At the DFT (PBE) level, Pt substituting for Pd in Pd [Fm-3m] (1 in 27) shows a substitution energy E_sub of -0.09 eV.

At the vdW-DF2 level, a thin (0001)-oriented layer of nickel (thickness ≈ 10 Å, Co substituted for the outermost Ni) shows a density of states within about 0.2 eV of the Fermi energy of 1.356 states/eV per atom, a spin polarisation of the electronic states near the Fermi level of -77.89 % and a largest atomic spin magnetic moment of 1.726 μB.

According to DFT (PBEsol), vanadium incorporated on the niobium sublattice (site 2 of 3) in C2NbSi [P3m1, No. 156] (substituted fraction x = 1/9) has a density of states within about 0.4 eV of the Fermi energy of 0.370 states/eV per atom.

At the SCAN level, Sc12Ga4CN15 [R3m] shows a largest atomic spin magnetic moment of 0.301 μB.

At the r²SCAN+rVV10 level, nitrogen incorporated on the oxygen sublattice in AlBaO6PbTa [I-4m2, No. 119] (substituted fraction x = 1/18) shows a cell spin magnetic moment of 1 μB and a largest atomic spin magnetic moment of 0.606 μB.

At the DFT (r2SCAN) level, the (10-10) surface plane of CNTi2 [R-3m, No. 166] (5.2-Å-thick slab) shows a density of states within about 0.2 eV of the Fermi energy of 0.574 states/eV per atom.

At the DFT (PBEsol) level, the (10-10) surface plane of N3TiZr2 [P-3m1, No. 164] (5.5-Å-thick slab) shows a ⟨d_NN⟩ of 2.029 Å, a slab thickness d between the centres of the outermost atoms of 4.195 Å and a minimum distance between any two atoms of 1.916 Å.

At the r²SCAN+rVV10 level, a sheet of r-BN [R3m] (1 layer) shows an electron affinity (EA) of 0.86 eV. Experiment gives BN (cubic, F-43m) an electron affinity of -0.3 eV.

According to DFT (PBEsol), lithium iron(III) oxide [R-3m, No. 166] has a V/N of 7.9 A^3/atom.

According to MACE-MPA-0 (machine-learned potential), Al3RhRu2 [P-3m1, No. 164] has a heat of formation of -0.85 eV atom⁻¹.

At the DFT (PBEsol) level, NiRuSi4 [P4/mmm, No. 123] (remark: doubtful: it includes the strain energy of another functional's geometry) shows an excess enthalpy over a mechanical mixture of Fm-3m NiSi2 and Fm-3m RuSi2 of -55.67 meV per atom.

At the DFT (LDA) level, the (0001) surface plane of α-quartz germania (5.8-Å-thick slab) shows a VBM depth below vacuum of 8.49 eV.

At the r²SCAN+D4 level, La3In4Cl [I4/mcm] (remark: doubtful: it includes the strain energy of another functional's geometry) shows a heat of formation of -1.09 eV atom⁻¹.

At the HSE06@PBE level, a two-dimensional crystal of 3R-molybdenum disulphide (3L) (remark: doubtful: the step to a band edge, which was taken from another method's bands, may not hold here) shows an electron affinity (EA) of 3.93 eV. As measured, MoS2 (P63/mmc) has an electron affinity of 4 eV.

According to DFT (r2SCAN), tetradymite-type Sb2SeTe2 [R-3m, No. 166] (remark: doubtful: it includes the strain energy of another functional's geometry) has a heat of formation of -0.17 eV atom⁻¹.

According to PBE+D3(BJ), a sheet of SnO2 [P-3m1] (2 layers) has an electron affinity (EA) of 6.04 eV. Experimentally, SnO2 (phase not stated) has an electron affinity of 4.3 eV (conduction band minimum relative to vacuum).